With HISS+SOC, we obtain for BaTl2Se2O8 in R-3m, #166 (remark: doubtful) a mean electron mass of 1.20 electron masses. With HSE06+D3, we obtain for C3H5ClN2Se in P21/c a mean electron mass of 2.28 electron masses. With TASK, we obtain for ordered Rb0.5Li0.5AgTe in P-3m1, #164 a mean electron mass of 0.20 electron masses. With DFT (PBEsol), we obtain for Li2PbF6 in P321 a mean electron mass of 0.93 electron masses. With r2SCAN+D3(BJ), we obtain for C4H7N3Se2 in P21/c, #14 (remark: doubtful: the cells may differ in a second way, such as a distortion that only some of them made, so their differences needn't come from the stated change) a mean electron mass of 0.57 electron masses. With DFT (r2SCAN), we obtain for Na2LiSbSe4 in I-4, #82 (on the lattice of Na2LiPSe4) a mean electron mass of 0.64 electron masses. With WC, we obtain for powellite (CaMoO4) a mean electron mass of 2.77 electron masses. With hybrid DFT (HSE06), we obtain for Li9BiSb2 in Immm, #71 (-0.75% biaxial strain in the (001) plane) (remark: doubtful) a mean electron mass of 0.33 electron masses. Calculations on K2SeF2Cl4 in I4/mmm with hybrid DFT (HSE06) yield a mean electron mass of 0.80 electron masses. With PBEsol+D3(BJ), we obtain for GaAl5SbAs5 in Pmm2, #25 (+3% shear strain between [100] and [010]) (remark: doubtful) a mean electron mass of 0.19 electron masses. Calculations on C4H6N2Se3 in P21/c, #14 (on the lattice of C4H6N2S3) with r2SCAN+D4 yield a mean electron mass of 1.85 electron masses. With DFT (PBEsol), we obtain for Sr3N2 in C2/m, #12 (-3% uniaxial strain along [100]) a mean electron mass of 0.23 electron masses. With DFT (PBEsol), we obtain for ordered W0.75Mo0.25O3 in I4mm, #107 (remark: doubtful) a mean electron mass of 0.23 electron masses. With LDA (VWN), we obtain for LiCrS2 in C2/m (remark: doubtful) a mean electron mass of 0.58 electron masses. With SCAN+rVV10, we obtain for Sr4PBiO in I4mm a mean electron mass of 0.25 electron masses. Calculations on C7H8O in P21, #4 with rVV10 yield a mean electron mass of 1.78 electron masses. Calculations on cyclododecasulfur (S) (+3% biaxial strain in the (001) plane) with r2SCAN+D3(BJ) yield a mean electron mass of 1.00 electron masses. With DFT (PBEsol), we obtain for ordered GaP0.4As0.2Sb0.4 in I-4m2, #119 (remark: doubtful: the gap is so narrow that the bands may be inverted) a mean electron mass of 0.03 electron masses. With hybrid DFT (HSE06), we obtain for N-Nb2O5 in C2/m, #12 (-3.6% biaxial strain in the (001) plane, other dimensions held) a mean electron mass of 0.79 electron masses. When Nb2O5 (α) is measured, the electron mass is 4 m_e (oxygen-deficient, n-type, Seebeck effect). Calculations on Li3TaS3Te in R3m, #160 with hybrid DFT (HSE06) (remark: doubtful) yield a mean electron mass of 1.69 electron masses. Calculations on C4H5N3Se in P-1, #2 (on the lattice of C4H5N3S) with GLLB-SC (remark: doubtful) yield a mean electron mass of 2.42 electron masses. Calculations on Pb4SnSe3Te2 in I4mm, #107 with TASK yield a mean electron mass of 0.28 electron masses. Calculations on SiO2 in Cc, #9 (+1.5% biaxial strain in the (001) plane, other dimensions held) with DFT (r2SCAN) yield a mean electron mass of 0.56 electron masses. Experimentally, SiO2 (amorphous) has an electron mass of 0.5 m_e (film, tunnelling effective mass, thermally grown thin oxide, Fowler-Nordheim tunnelling). With SCAN, we obtain for LaLiCdAs2 in P3m1 a mean electron mass of 0.52 electron masses. Calculations on KSbF4 in C2, #5 with DFT (PBEsol) (remark: doubtful: two programs disagree under PBEsol) yield a mean electron mass of 1.63 electron masses. Calculations on KAlSiO4 in I-4 with DFT (PBEsol) yield a mean electron mass of 0.50 electron masses. With SCAN, we obtain for ordered Sc0.4In0.4Ga0.2N in R3m, #160 (at 5 GPa) a mean electron mass of 0.51 electron masses. Calculations on chalcopyrite AgGaTe2 (+1% biaxial strain in the (001) plane) with DFT (r2SCAN) yield a mean electron mass of 0.08 electron masses. Calculations on SiZr3SnO10 in R3m with DFT (r2SCAN) yield a mean electron mass of 1.30 electron masses. Calculations on ordered Mg0.2Cd0.8Se0.4Te0.6 in R3m, #160 with PBEsol+D3 yield a mean electron mass of 0.07 electron masses. Calculations on BAlN2 in Pca21 (+3% biaxial strain in the (001) plane, other dimensions held) with DFT (r2SCAN) yield a mean electron mass of 0.66 electron masses. Calculations on ThSnTe3 in P21/m, #11 with DFT (r2SCAN) yield a mean electron mass of 1.07 electron masses.